gas-phase reaction RhOBr⁻ → RhBr + O⁻ | ωB97M-V//ωB97X-D3(BJ) (remark: not checked against measurements; unsure, as CCSD(T) disagrees) | dissociation energy at 0 K: 5.08 eV
[GaCl2(NH3)]⁻ (loose complex) → Cl⁻ + GaCl(NH3) in the gas phase | ωB97M-V//ωB97X-D3(BJ) (remark: not checked against measurements) | dissociation energy at 0 K: 1.38 eV